DFT results

Q: What does r2SCAN give for Mg₂PbN (space group Cmcm)?
A: The rms group velocity of electrons at the Fermi energy is 9.50 10⁵ m/s, the Drude plasma frequency for E ∥ a is 5.73 eV, the b-axis plasma energy ħω_p is 1.26 eV and the c-axis plasma frequency is 5.67 eV.

Task: estimate the r2SCAN result for Nb2O3F3 (space group R-3m).
Answer: rms group velocity of electrons at the Fermi energy 4.69 10⁵ m/s

Q: What does r2SCAN give for Sc3HfN4 (space group C2/m)?
A: The rms group velocity of electrons at the Fermi energy is 8.10 10⁵ m/s, the Drude plasma frequency for E ∥ a is 4.93 eV, the b-axis plasma energy ħω_p is 4.98 eV and the c-axis plasma frequency is 4.42 eV.

Q: What does r2SCAN give for HfVSi (space group P4/nmm)?
A: The rms group velocity of electrons at the Fermi energy is 4.86 10⁵ m/s, the Drude plasma frequency for E ∥ a is 4.23 eV, the b-axis plasma energy ħω_p is 4.23 eV and the c-axis plasma frequency is 2.83 eV.

Q: What does r2SCAN give for SrNi₂Ge (space group P6₃/mmc)?
A: The rms group velocity of electrons at the Fermi energy is 6.07 10⁵ m/s and the ω_p,mid/ω_p,min is 4.1.

Task: estimate the r2SCAN result for Na₂In₃Ge₃ (space group P6₃cm).
Answer: rms group velocity of electrons at the Fermi energy 5.32 10⁵ m/s, Drude plasma frequency for E ∥ a 2.75 eV, b-axis plasma energy ħω_p 2.75 eV and c-axis plasma frequency 3.27 eV

Q: What does r2SCAN give for AgZn₃ (space group Pmm2)?
A: The rms group velocity of electrons at the Fermi energy is 14.36 10⁵ m/s, the Drude plasma frequency for E ∥ a is 8.55 eV, the b-axis plasma energy ħω_p is 8.81 eV and the c-axis plasma frequency is 8.76 eV.

Q: What does r2SCAN give for Ti₂InN MAX phase?
A: The rms group velocity of electrons at the Fermi energy is 3.35 10⁵ m/s, the Drude plasma frequency for E ∥ a is 3.38 eV, the b-axis plasma energy ħω_p is 3.38 eV, the c-axis plasma frequency is 3.22 eV and the largest plasma frequency divided by the smallest is 1.05.

Task: estimate the r2SCAN result for Sc2SbTe (space group R-3m).
Answer: rms group velocity of electrons at the Fermi energy 5.33 10⁵ m/s, Drude plasma frequency for E ∥ a 4.04 eV, b-axis plasma energy ħω_p 4.04 eV and c-axis plasma frequency 3.74 eV

Q: What does r2SCAN give for In₃S₄ (space group R3̄m)?
A: The rms group velocity of electrons at the Fermi energy is 8.49 10⁵ m/s, the Drude plasma frequency for E ∥ a is 4.08 eV, the b-axis plasma energy ħω_p is 4.08 eV and the c-axis plasma frequency is 0.87 eV.

Task: estimate the r2SCAN result for Hf₂CN (space group I4₁/amd).
Answer: rms group velocity of electrons at the Fermi energy 9.44 10⁵ m/s, Drude plasma frequency for E ∥ a 6.69 eV, b-axis plasma energy ħω_p 6.69 eV and c-axis plasma frequency 5.20 eV

Task: estimate the r2SCAN result for VRu (space group P4/nmm).
Answer: rms group velocity of electrons at the Fermi energy 4.22 10⁵ m/s

Task: estimate the r2SCAN result for ScTiPd₃ (space group I4mm).
Answer: rms group velocity of electrons at the Fermi energy 4.40 10⁵ m/s, Drude plasma frequency for E ∥ a 4.43 eV, b-axis plasma energy ħω_p 4.43 eV and c-axis plasma frequency 2.24 eV

Q: What does r2SCAN give for Ca2Ni (space group Pnma)?
A: The rms group velocity of electrons at the Fermi energy is 3.45 10⁵ m/s, the Drude plasma frequency for E ∥ a is 2.81 eV, the b-axis plasma energy ħω_p is 2.51 eV and the c-axis plasma frequency is 2.70 eV.

Task: estimate the r2SCAN result for AsP (space group Fm3̄m).
Answer: rms group velocity of electrons at the Fermi energy 13.73 10⁵ m/s, Drude plasma frequency for E ∥ a 9.74 eV, b-axis plasma energy ħω_p 9.74 eV and c-axis plasma frequency 9.74 eV

Q: What does r2SCAN give for Cu₂Si₂As₃P (space group C2)?
A: The rms group velocity of electrons at the Fermi energy is 4.39 10⁵ m/s, the Drude plasma frequency for E ∥ a is 3.67 eV, the b-axis plasma energy ħω_p is 3.63 eV and the c-axis plasma frequency is 3.59 eV.